Within DFT-r2SCAN, Ge<sub>5</sub>TeSe<sub>4</sub> (space group C2/m, monoclinic) is found to have a calculated least direct gap of 0.18 eV and a calculated band gap with spin-orbit coupling of 0.12 eV.
Within r2SCAN+rVV10 with HSE06 band edges, interstitial Al in InAlSb2 (space group R3m) (in the growth that favours it most) (remark: further charges may be stable) is found to have a formation energy with Fermi level in mid gap of 2.64 eV.